Calculated properties

We ran PET-OMat-S+D3(BJ) (machine-learned potential) on orthorhombic ordered Ta0.5Nb0.5P (Imm2, orthorhombic) (Imm2 site ordering, fraction of unlike pairs = 17%) and found that its energy per atom referenced to the Imm2-ordered phase with 33% unlike pairs is -0.064 meV/atom.